Simulation summary

Q: What does HSE06 give for the complex formed by W replacing In and a vacant Ga site (WIn–VGa) in InGaZnO4 in P2/m (Ga and Zn ordered in rows, charge -1, spin 1/2, on the In site with 6 O at a mean 2.19 Å, about C1 symmetry, nucleus: O with 1 W at 2.00 Å, 1 Ga at 2.09 Å and 2 In at 2.27 to 2.31 Å, 2.0 Å from the atom with the most spin) (remark: sensitive to the k-mesh)?
A: The oxygen-17 hyperfine interaction tensor eigenvalue closest to zero is 5.54 MHz, the intermediate-magnitude principal value of the ¹⁷O hyperfine tensor is 6.00 MHz, the oxygen-17 hyperfine interaction tensor eigenvalue farthest from zero is -11.7 MHz and the core-polarization contribution to the ¹⁷O isotropic hyperfine coupling constant is 2.27 MHz.

Q: What does r2SCAN on HSE06 geometries give for F on O's site next to P on Si's site in Si2N2O in Cmc21 (charge -1, spin 1/2, about C1 symmetry, nucleus: Si with 1 O at 1.63 Å and 3 N at 1.71 to 1.75 Å, 3.09 Å from the atom with the most spin) (remark: this charge is never the stable one)?
A: The Voronoi spin population of the atom is 0.022 electrons.

Task: estimate the r2SCAN result for an In atom (bonded to 5 O and 1 H; to 6 O without the defect; 1.92 Å from the defect) at interstitial H (charge -1; as H on metal; nearest metals In at 1.9 Å, In at 1.9 Å, In at 2.8 Å, Ga at 3.0 Å and Ga at 3.1 Å) in amorphous In-Ga-Zn-O (In:Ga:Zn = 2:3:1) (remark: such values missed their lab check, which had only other elements; a learned potential made the glass; usually not the lowest form at this charge; includes a lasting rearrangement of the glass).
Answer: ¹¹⁵In quadrupolar coupling constant C_Q 252 MHz and quadrupolar asymmetry 0.21

Q: What does optB86b-vdW give for an antiparallel bilayer of CdCl2 on HfSe2 in AbC BaC stacking (sites lettered from the bottom, anions in capitals, strained to a common lattice) (remark: not checked against measurements)?
A: The change in electrostatic potential from the bottom vacuum to the top vacuum is 28.5 mV, the ω_shear (rigid layers) is 12.6 1/cm and the layer-breathing phonon frequency with the layers treated as rigid is 29.2 1/cm.

Q: What does r2SCAN with semicore states give for a Zn atom (bonded to 4 O at 1.94 to 2.04 Å) in amorphous ternary oxide containing gallium and zinc in a mole ratio of 1 to 5 (undefected host, quenched structure no. 4) (remark: such values missed their lab check; a learned potential made the glass)?
A: The ⁶⁷Zn NMR quadrupolar coupling parameter C_Q is 24.8 MHz.

Q: What does HISS give for a V_O–2F complex near the Al2O3/Ge(001) interface (in amorphous Al2O3, 0.4 Å from interface 1, where the upper (001) face of Ge meets Al2O3) (remark: one site in one model; not checked against measurements)?
A: The binding energy of 2 F relative to free atoms (positive = bound), in charge state 0 before and after is 8.83 eV, the binding energy relative to 2 free F atoms (positive if bound), Fermi level at the VBM of Ge is 8.83 eV, the binding energy relative to 2 free F atoms (positive if bound), Fermi level at mid-gap of Ge is 8.83 eV and the energy released on binding 2 free F atoms, EF = E_CBM of Ge is 8.83 eV.

Q: What does harmonic transition-state theory on r2SCAN+rVV10//rev-vdW-DF2 give for the surface reaction Si2Cl6* → SiCl2SiCl3* + Cl* over Si-terminated NbSi2(10-12) with a preadsorbed Cl density of 7.8 per nm² (slab cell with a surface area of 1.53 nm²) (remark: the same calculation in rev-vdW-DF2 missed its lab check on clean surfaces' barriers; the surface itself rearranges; the layer rearranges into a lower form than its reference; counts from the reactant's rearranged layer; only an estimate, as no saddle converged; may be too fast, as any rise to the separated fragments isn't counted)?
A: The log₁₀ of the forward rate constant kf (s⁻¹) at 200 °C is -15.7, the log₁₀ of the forward rate constant kf (s⁻¹) at 300 °C is -10.9 and the log₁₀ of the forward rate constant kf (s⁻¹) at 400 °C is -7.6.

Task: estimate the PBEsol ΔSCF on r2SCAN+rVV10 geometries result for a surface Si atom (bonded to 3 C, and to N of the adsorbate; 0.1 Å below the adsorbate-free surface's top heavy atom) beside reacted SiMe3(NMe2) (split into C4H12NSi (on C and Si) and CH3 (on Si)) on bare 4H-SiC(11-20) (coverage 0.93 per nm²) (remark: its lab check passed, but had no case like this; other products may be lower).
Answer: Si 2p3/2 binding energy (referenced to the vacuum level of the adsorbate-free surface, calibrated to one measured line) 105.66 eV and silicon 2p3/2 core-electron binding energy shift (ΔCEBE) from the same level in the substrate 0.09 eV

Q: What does HSE06 on r2SCAN geometries give for an H atom (neighbours Zn at 1.74 Å (which has 4 O), Ga at 2.03 Å (3 O); nearest O at 2.48 and 2.61 Å; H at 1.82 Å) with the most spin in its sphere at an O vacancy holding two H (charge +1; as two H on metals; the missing O was bonded to 2 Ga and 1 Zn; nearest metals Ga at 1.8 Å, Ga at 2.2 Å, Zn at 2.3 Å, Ga at 2.9 Å and Ga at 3.2 Å) in amorphous ternary oxide containing gallium and zinc in a mole ratio of 5 to 1 (remark: a learned potential made the glass; the structure isn't a minimum in HSE06; this form is never the stable one in HSE06)?
A: The site-projected s spin magnetisation (PAW sphere) is 0.262 electrons.

Task: estimate the TASK result for nitrogen vacancy near the SiO2/GaN(1-100) interface (GaN side of interface 1, depth 6.2 Å, 4 Ga first neighbours) (remark: one site in one model; shallow levels aren't counted).
Answer: stable charge state q at EF = EV (GaN) 1 e and favored charge state under n-type-limit conditions, EF = EC of GaN -1 e

Task: estimate the r2SCAN with a full core hole result for an O atom (neighbours In at 2.08 Å (which has 5 O), In at 2.09 Å (5 O), In at 2.19 Å (5 O), In at 2.39 Å (6 O)) in amorphous In-Ga-Zn oxide (In:Ga:Zn = 10:1:1) (defect-free, quenched sample 5, 1 eV broadening, energy scale calibrated to ZnO's measured peak) (remark: such values missed their lab check; a learned potential made the glass).
Answer: O K-edge onset energy (σ = 0.25 Mb) 531.75 eV, centroid energy of the O K-edge absorption spectrum between 528 and 548 eV 538.25 eV, oxygen K-edge absorption peak energy (1st of 2 peaks) 533.3 eV and O K-edge NEXAFS peak energy (2nd peak out of 2) 537.7 eV

Task: estimate the LC-ωPBE-D3(BJ)/SMD//B3LYP-D4 result for the aqueous Ge(OH)F2-OSiH3 + HF reaction (Ge–O cleavage, SiGe oxide cluster model) (explicit solvation by 3 further H2O, 1 mol dm⁻³ etchant, by an associative mechanism) (remark: this method missed its lab check; the change with temperature is unreliable; another path, with a much lower barrier, may be taken instead).
Answer: lg(k/s⁻¹) per bond from Eyring theory at 80 °C and c(etchant) = 1 mol/L 7.1

Q: What does r2SCAN ΔSCF give for the complex formed by Sc replacing Hf and W replacing Hf (ScHf–WHf) in monoclinic HfO2 (charge +1, atom: O with 1 W at 1.86 Å, 1 Hf at 2.18 Å and 1 Sc at 2.30 Å, 1.9 Å from the defect) (remark: such values missed their lab check)?
A: The O 1s binding energy shift with respect to the corresponding site in the pristine bulk is 0.82 eV, the O 1s core-level shift with respect to the site-averaged pristine bulk value is 0.58 eV, the initial-state component of the oxygen 1s XPS chemical shift, referenced to the same crystallographic site in the defect-free host is 1.26 eV and the ΔEB(O 1s) due to final-state effects (vs. the same site in the pristine host) is -0.44 eV.

Q: What does PBEsol give for the band of the Si-H stretch of SiH bonded to three Mo (one mode per cell) at the reacting site after the step SiH3(NiPr2) → SiH3* + NiPr2* on bare molybdenum (110) substrate (1.1 nm² per periodic cell) (remark: such values missed their lab check in r2SCAN+rVV10; the product may have lower forms)?
A: The harmonic wavenumber is 2100 1/cm.

Task: estimate the HSE06 result for a C vacancy near the interface of Al2O3 on 4H-SiC(0001) (5.9 Å into the 4H-SiC from interface 2, the C face, (000-1), of 4H-SiC against Al2O3, at a site bonded to 4 Si) (remark: one site in one model).
Answer: total spin moment in charge state -2 0.00 μB and d(Si–Si), shortest across the vacancy in the -2 charge state 2.46 angstrom

Q: What does HSE06 give for C on Si's site near the interface of nitrided SiO2 on the polar faces of 4H-SiC (3.9 Å into the 4H-SiC from interface 2, the C face, (000-1), of 4H-SiC against nitrided SiO2, at a site bonded to 4 C) (remark: one site in one model; this method missed its lab check)?
A: The C-13 Fermi contact hyperfine constant A_iso of the most spin-polarized atom, charge state +1 is 71.2 MHz.

Q: What does PBEsol on r2SCAN+rVV10 geometries give for interstitial H in the +1 charge state bonded to N at a (21-30) 180° domain wall in wurtzite-phase AlN (IDB* inversion domain boundary, kinks every 2½ unit cells, wall step by motion of these kinks, defect charge +1, 1 defect per 123 Å² of wall) (remark: not checked against measurements)?
A: The domain-wall motion barrier without the defect, for the same wall area is 1.397 eV.

Task: estimate the r2SCAN result for Zn2SnO4 (P4122) doped to 1.5×10²¹ cm⁻³ with Ti on the Zn sublattice (6.25% of sites) (dopants neutral and periodically repeated, 6-fold coordinated by O, cell held at the undoped r2SCAN lattice, Wyckoff site symmetry 2) (remark: the same calculation in HSE06 missed its lab check).
Answer: SOC-induced change in the optical effective mass (undoped host, rigid-band approximation, same electron concentration) 0.0 %

Q: What does DD-RSH-CAM give for Pd on Zn's site in MgZnO2 in Pmc21 (an ordered alloy)?
A: The emission FWHM at 300 K for electron capture in charge state +1 is 0.69 eV.

Q: What does rev-vdW-DF2 give for an ordered monolayer of the phosphonic acid C6H7O3P (R-PO(OH)2 → RPO3H* + ½ H2, R = phenyl) on bare θ-TaN(0001), ending in Ta (3.36 molecules per nm², 1 per cell) (remark: not checked against measurements; the uncoated surface has a lower, rebuilt form; a packing that reacted further is lower, so the layer may not last)?
A: The energy change per molecule on reaction of the gas with the uncoated surface (negative if energy is released) is -3.22 eV and the area-normalized reaction energy with respect to the uncoated substrate and the vapor (negative values favorable) is -10.8 eV/nm².

Q: What does r2SCAN with HSE06 band edges give for Rh replacing Nb (RhNb) in ferroelectric LiNbO3 in R3c (growth conditions chosen to minimise the dopant's formation energy, chemical potentials of -0.69 eV (Rh) and -7.72 eV (Nb) referenced to the elements) (remark: not checked against measurements)?
A: The energy of formation for net charge +2 with the electron chemical potential at the VBM is -1.04 eV, the energy of formation for net charge +1 with the electron chemical potential at the VBM is -0.12 eV, the energy of formation for net charge 0 with the electron chemical potential at the VBM is 1.84 eV, the energy of formation for net charge -1 with the electron chemical potential at the VBM is 4.10 eV, the energy of formation for net charge -2 with the electron chemical potential at the VBM is 6.66 eV and the defect formation enthalpy with the Fermi energy at midgap is 1.59 eV.

Task: estimate the rev-vdW-DF2 result for the band of the rock of CH3 bonded to N (the 2nd highest in wavenumber of 3 such; one mode per cell) at the reacting site after the step SiMe3(NMe2) → SiMe3* + NMe2* on adsorbate-free MgO(100) (1.4 nm² per periodic cell) (remark: such values missed their lab check in r2SCAN+rVV10; the product may have lower forms).
Answer: harmonic wavenumber 1101 1/cm

Task: estimate the ωB97M-V//ωB97X-D3(BJ) result for an intermediate of the gas-phase ligand exchange Hf(N(CH3)2)3Cp + AlCl3 → Hf(N(CH3)2)2CpCl + Al(N(CH3)2)Cl2 (singlet, with both the old and the new bonds, off the path) (remark: not checked against measurements).
Answer: enthalpy relative to the separated reactants at 298 K -196.1 kJ/mol

Q: What does rev-vdW-DF2 give for an ordered monolayer of the alcohol C18H38O (R-OH → RO* + H*, R = octadecyl, H* on a surface anion) on pristine (110) surface of rutile TiO2 (coverage 3.49 molecules nm⁻², 2 per surface cell) (remark: sensitive to the slab's thickness; protons moved, so the layer isn't quite the equation's product)?
A: The number of tail bonds in the gauche conformation is 0 per cell, the ⟨N_bonds⟩ (molecule–surface) is 1 per molecule and the average O–Ti bond length (molecule–surface) is 2.08 angstrom.

Q: What does optB88-vdW on rev-vdW-DF2 geometries give for an ordered monolayer of the thiol C7H8S (R-SH → RS* + ½ H2, R = benzyl) on bare RuAl(110) (3.19 molecules per nm², 2 per cell) (remark: not checked against measurements; r2SCAN+rVV10's magnetism here may be an artefact; noisy by about 0.05 eV)?
A: The work function of the bare surface is 4.92 eV.

Q: What does detailed balance with unit sticking on r2SCAN+rVV10//rev-vdW-DF2 give for CH3CH(CH3)CH3 adsorbed on Al/Cu-terminated η2-CuAl(001) (axes b < c < a) (remark: the same calculation in rev-vdW-DF2 missed its lab check on binding energies)?
A: The log10(k_des/s⁻¹) at 200 °C is 11.2, the log10(k_des/s⁻¹) at 300 °C is 11.8 and the log10(k_des/s⁻¹) at 400 °C is 12.2.

Q: What does PBEsol ΔSCF on r2SCAN+rVV10 geometries give for an F atom (in F3S; bonded to S; F-S 1.75 Å; one of 2 alike) of reacted SF6 (split into F3S (on Ge), F (on Ge) and 2 × F (on Si)) on bare Si0.5Ge0.5(100), with buckled dimers (p(2×2)) (coverage 0.82 per nm²) (remark: not checked against measurements; one random arrangement of the alloy; other products may be lower)?
A: The ΔBE(F 1s) vs. F bonded to S in SF6(g) is -5.78 eV.

Task: estimate the r2SCAN result for an ordinary Si-O bond near the interface of HfO2 with Si(001) (0.4 Å into the Si from interface 1, the upper (001) face of Si against HfO2, total charge 0, reaction: among the atoms of Si-O + HF, a step that breaks Si-O, Hf-O, O-Hf, O-H, Hf-F, Hf-O, O-Hf, Hf-O and Hf-F and forms Si-F, O-H, O-Hf, O-Hf, Hf-O, Hf-O and O-Hf) (remark: one path at one site in one model; a more direct path may be much lower; may include a change elsewhere in the stack; not checked against measurements).
Answer: apparent reaction barrier measured from the isolated neutral site and gaseous HF 1.69 eV

Task: estimate the r2SCAN-D4/SMD//B3LYP-D4 result for the aqueous cleavage of the Ti-O bond of Ti(OH)3-OTi(OH)3 (a cluster model of TiO2) by HF2⁻ with NH4⁺ (3 further explicit waters, etchant at 1 mol/L, its parts already together, a path on which the metal first binds the new group) (remark: this method missed its lab check; includes the metal's uptake of water; the metal may hold too few waters; forms with a further bridge, which can be much lower, were left out).
Answer: free energy of the pre-reaction complex with respect to the isolated reactants at 25 °C -7.4 kJ/mol, Gibbs free energy difference ΔG at 25 °C of transition state 1 (Ti-F formation accompanied by H transfer) with respect to the sum of the isolated reactants -1.2 kJ/mol, G_rel of the 1st intermediate (intact bond, new metal-bound group other than H2O, T = 25 °C, referenced to separated reactants) -34.6 kJ/mol, Gibbs energy at 25 °C of the second transition state, where the titanium–fluorine bond forms, referenced to infinitely separated reactants -22.8 kJ/mol, relative Gibbs energy ΔG of INT2 (bond uncleaved, incoming non-water group bound to the metal, 25 °C, separated reactants as zero) -71.2 kJ/mol and Gibbs free energy of TS3 (H transfer) relative to the separated reactants at 25 °C -20.1 kJ/mol

Q: What does r2SCAN give for an O atom (bonded to 1 In and 3 Zn; 3.07 Å from the defect) at an O vacancy (charge 0; the missing O was bonded to 2 In and 1 Zn; nearest metals Zn at 1.2 Å, In at 1.9 Å, In at 2.1 Å, Zn at 3.2 Å and Zn at 3.4 Å) in amorphous ternary oxide containing indium and zinc in a mole ratio of 1 to 3 (remark: such values missed their lab check; a learned potential made the glass)?
A: The ¹⁷O QCC (C_Q) is 2.70 MHz and the quadrupolar asymmetry is 0.66.

Q: What does BEEF-vdW on rev-vdW-DF2 geometries give for an ordered monolayer of the carboxylic acid C7HF5O2 (R-COOH → RCOO* + ½ H2, R = pentafluorophenyl) on adsorbate-free W(110) surface (coverage 3.54 molecules nm⁻², 2 per surface cell) (remark: not checked against measurements)?
A: The work function of the bare surface is 5.07 eV.

Q: What does rev-vdW-DF2//r2SCAN+rVV10 give for the ligand transfer F* + HCOOH → HCOO* + HF, which hands HCOO to a top In atom (originally bonded to 6 F) on InF3(01-12) (1.17 nm² cell) (remark: r2SCAN+rVV10 missed its lab check on barriers; a lower path may exist; the barrier may be largely the molecule's release from another site)?
A: The Ea from the adsorbed state is 0.99 eV, the transition-state energy relative to the separated reactants is -0.08 eV and the reverse barrier height referenced to the adsorbed products is 0.21 eV.